Crystal  Space group  System  Method  Remark  Substitution energy [eV]
trinickel silicide (Ni3Si)  Pm-3m  Pt_Si, 1 in 8  vdW-DF3-opt2  doubtful: it includes the strain energy of another functional's geometry  2.47
In2AsSb  I-42d  S_As, 1 in 8  r2SCAN  -  0.07
SrMgIn3  I-4m2  Pb_In (5-fold site), 1 in 15  PBEsol  -  0.29
PdAuNiSn2  P3m1  Pb_Sn (next to 3 Ni and 3 Pd), 1 in 12  AM05  doubtful: it includes the strain energy of another functional's geometry  0.93
YRu2CP  C2/c  La_Y, 1 in 6  r2SCAN+SOC  doubtful: it includes the strain energy of another functional's geometry  0.45
rock-salt titanium carbide  -  Si_C, 1 in 27  SevenNet-l3i5 (machine-learned potential)  -  2.60
Gd3CI3  P21/m  Zr_Gd (3-fold site), 1 in 12  r2SCAN  doubtful: it includes the strain energy of another functional's geometry  0.49
TiS  P-6m2  Cl substituting for S, 1 in 27  PBEsol  -  1.38
Cd3HgTe4  Amm2  Ga substituting for Hg, 1 in 4  PBEsol  doubtful  0.10
TiNb3C2P2  P3m1  Bi substituting for P (next to 3 Nb and 3 Ti), 1 in 8  SevenNet-0 (machine-learned potential)  -  2.99
antiperovskite rubidium auride oxide  Pm-3m  Zn_Au, 1 in 7  PET-OMat-S (machine-learned potential)  -  1.50
Sr2TeH2  I4/mmm  I substituting for Te, 1 in 9  PBEsol+D3(BJ)  doubtful: it includes the strain energy of another functional's geometry  0.11
Ca3Ru4Ge4  I-43m  Si substituting for Ge, 1 in 12  PET-OMat-S (machine-learned potential)  -  -0.42
SnGeSi10  Pmm2  Co_Si (site 7 of 10), 1 in 20  r2SCAN  -  1.79
platinum (Pt)  I4/mmm  Be_Pt, 1 in 36  HSE06  -  -1.66
Y5SbSe4  C2/m  Br_Se (site 2 of 2), 1 in 20  HSE06  doubtful: it includes the strain energy of another functional's geometry  1.89